r2SCAN predicts that orthorhombic ZnZr (Pnma) has an ε_1 at 633 nm of 1.4 and an imaginary relative permittivity (2nk) at 633 nm of 21.
r2SCAN gives monoclinic GaSr₂Ge (P2₁/m) an ε_1 at 633 nm of 9.4 and an imaginary relative permittivity (2nk) at 633 nm of 16.
r2SCAN gives monoclinic SnSc₆Sb₂Se₃ (C2/m) an ε_1 at 633 nm of 4.9 and an imaginary relative permittivity (2nk) at 633 nm of 13.
r2SCAN predicts that hexagonal InNb₄SiC₂ (P6̄m2) has an ε_1 at 633 nm of 8.4 and an imaginary relative permittivity (2nk) at 633 nm of 22.